Formula & Space group & System & Functional & Substitutional energy [eV] \\
\hline
WGeSi & I4mm & point defect Sn_Ge, substitution level 1/9 & DFT-PBE & 1.2 \\
CuPt-ordered In2AsSb & R3m & Si substituting for Sb, 1 in 7 & DFT-PBEsol & 0.9 \\